With PW91, we obtain for neutral interstitial hydrogen (Hᵢ) in Hf₅Si₃ (hafnium silicide) (space group P6₃/mcm) (32-atom cell) a density of states within about 0.4 eV of the Fermi energy of 0.523 states/eV per atom.